DFT results

| formula | space group | case | functional | remark | result | lab value |
|---|---|---|---|---|---|---|
| Sr4Te3Se | P2/c | - | r²SCAN+rVV10 | - | elastic constant (C46) 10.9 GPa | - |
| Ba3MnGe2O8 | P-3m1 | - | r²SCAN+U | - | bulk modulus 92 GPa | - |
| Ba2MgSbO6 | R-3m | 121Sb Mössbauer spectrum | r²SCAN | - | isomer shift against InSb (Sb) 8.11 mm/s; quadrupole coupling (Sb) 0.46 mm/s; field gradient Vzz (Sb) -1.05 ×10²¹ V/m²; field gradient's asymmetry (Sb) 0.00 | - |
| elpasolite Cs2NaLuCl6 | Fm-3m | - | r²SCAN+rVV10 | - | electron density of states mass 3.2 m_e; effective density of conduction states at 300 K 1.5e+20 per cm³; distance to the next conduction band 0.00 eV; hole mass 2.4 m_e; hole density of states mass 8.8 m_e; effective density of valence states at 300 K 6.6e+20 per cm³ | - |
| RuSb2Te | Immm | - | r²SCAN+rVV10 | - | calculated band gap with spin-orbit coupling 0.00 eV | RuSb2Te (skutterudite, Im-3): band gap 1.2 eV |
| Cu3VSe2S2 | Cmm2 | - | HSE06 | - | calculated least direct gap 2.16 eV; calculated band gap with spin-orbit coupling 1.77 eV | - |
| Y2In3UTe6 | C2/m | - | r²SCAN+rVV10 | - | hole mass (normal to the ab plane) 0.15 m_e; hole mass (along a) 0.25 m_e; hole mass (along b) 0.25 m_e | - |
| CdZnSi2As4 | I-4 | - | r²SCAN | - | gap slope with pressure 92.8 meV/GPa; calculated gap slope with log volume -6.70 eV; calculated least direct gap slope with log volume -6.70 eV; hydrostatic bulk modulus 72.2 GPa | - |
| SrMg3Sn2 | C2/m | - | r²SCAN | - | mean Bader basin volume (Sr) 22.3 Å³; mean Bader basin volume (Mg) 9.1 Å³; mean Bader basin volume (Sn) 56.5 Å³ | - |
| Si2O3(OH)2 | C2 | - | HSE06 | - | calculated least direct gap 7.69 eV; calculated band gap with spin-orbit coupling 7.58 eV | - |
| Ag4Au4Ga | I4/mmm | - | r²SCAN | metallic, and in good metals electrons carry most of the heat | bulk over shear modulus 5.25; longitudinal sound speed 3.33 km/s; transverse sound speed 1.30 km/s; mean sound speed 1.47 km/s; Debye temperature 170 K; minimum lattice thermal conductivity 0.50 W/(m K) | - |
| Cs3U2O6(PO4) | C2/c | - | r²SCAN | - | calculated band gap 2.5 eV | - |
| FrTa(AsO4)2 | C2/m | - | r²SCAN | - | distance to the next valence band 0.00 eV | - |
| Sc7Hf | Fm-3m | - | r²SCAN | - | plasma frequency 2.75 eV; rms Fermi velocity 2.20 ×10⁵ m/s; resistivity times mean free path 15.4 ×10⁻¹⁶ Ω m²; spin polarisation of current -49 % | - |
| RbTaBr6 | F-43m | - | r²SCAN+rVV10 shifted to the HSE06 gap | - | refractive index at long wavelengths 2.03; electronic permittivity 4.14; refractive index at 589 nm 2.20; Abbe number 6.7; onset of direct absorption at 1 per μm 2.90 eV; calculated onset above band gap 0.13 eV | - |
| C14H10Br2CuN4 | P21/c | - | r²SCAN+rVV10 | - | electrons per atom (filled shells, Cu 3d) 9.4; band centre from the valence band top (filled shells, Cu 3d) -2.35 eV; electrons per atom (filled shells, C 2p) 2.6; band centre from the valence band top (filled shells, C 2p) -5.49 eV; electrons per atom (filled shells, N 2p) 3.0; band centre from the valence band top (filled shells, N 2p) -4.75 eV | - |
| K2SnI2Cl2 | C2/m | - | r²SCAN+rVV10 | - | nearest neighbours (Sn–Cl) 2.75 Å; nearest neighbours (K–Cl) 3.01 Å; nearest neighbours (Sn–I) 3.22 Å | - |
| Sc6Ru5Rh | Immm | - | r²SCAN | - | states at the Fermi level 0.58 per eV per atom | - |
| NiRuZnSn | F-43m | - | r²SCAN | - | interband ε2 (0.5 eV) 48; interband ε2 (0.75 eV) 26; interband ε2 (1 eV) 22; interband ε2 (1.25 eV) 19; interband ε2 (1.5 eV) 19; interband ε2 (2 eV) 13 | - |
| NbNiCu | P-6m2 | - | r²SCAN | - | formation energy -0.1 eV per atom | - |
| C20H22Ag2F12O4S4 | P-1 | - | r²SCAN+rVV10 | - | gap slope with pressure -103 meV/GPa; calculated gap slope with log volume 1.34 eV; calculated least direct gap slope with log volume 1.23 eV; hydrostatic bulk modulus 13.0 GPa | - |
| BaNi8As4 | I4/m | - | r²SCAN | - | volume 15 Å³ per atom | - |
| NiAsF | P21 | - | r²SCAN | - | electrons per atom (filled shells, F 2p) 5.7; band centre from the valence band top (filled shells, F 2p) -5.55 eV | - |
| C16H28N6O18P4Zn2 | P-1 | - | r²SCAN+rVV10 | - | elastic constant (C11) 37.2 GPa; elastic constant (C12) 26.5 GPa; elastic constant (C13) 14.6 GPa; elastic constant (C22) 60.0 GPa; elastic constant (C23) 30.0 GPa; elastic constant (C33) 70.9 GPa | - |